Calculated properties

Task: estimate the r2SCAN+rVV10 result for I4/mmm TiAl3(101) on P63/mmc LiNbO2(0001) (remark: this method failed a lab check: work of separation).
Answer: work of separation (WoS) 0.71 J m-2

Task: estimate the r2SCAN+rVV10 result for the CuTe (001) (Pmmn)/LuRh<sub>2</sub> (111) (Fd-3m) interface.
Answer: work of separation (WoS) 1.97 J m-2, shortest nearest-neighbour distance across the interface 2.55 angstrom and Φ(CuTe) − Φ(LuRh<sub>2</sub>) 0.95 eV